Calculated properties

Formula; System; Method; Remark; Intrinsic coercive field from max. dE/dP along the path, forward switching [MV/cm]; Intrinsic coercive field from the maximum slope of the switching path, backward [MV/cm]
Mg-doped polar orthorhombic ZrO₂ (Pca2₁) with Mg on 3.12% of cation sites and charge-compensating vacancies on 1.56% of O sites; uniform cation-plane-crossing switching path through Pbcm (oxygen crosses), (111) film, ε_biax = +3%, one quasirandom Zr₃₁MgO₆₃ cell; r2SCAN+rVV10; "this method missed its lab check; the polar phase is strongly distorted; real films switch at far lower fields"; 15.1; 14.9
polar orthorhombic (Pca21) ZrO2 with Ti on 6.25% of the cation sites; (001) film at -2% biaxial strain, one quasi-random Zr30Ti2O64 cell, uniform polarization reversal with oxygen crossing the cation planes, through Pbcm; r2SCAN+rVV10; "this method missed its lab check; real films switch at far lower fields"; 13.0; 12.9